| Formula | Space group | Functional | Remark | Energy of mixing from HfPt and VPt in the P4/nmm structure [meV/atom] |
|---|---|---|---|---|
| Pt4VHf3 | I4mm, no. 107 | OFR2 | doubtful: the cell and its end members may not have kept one structure | 40.29 |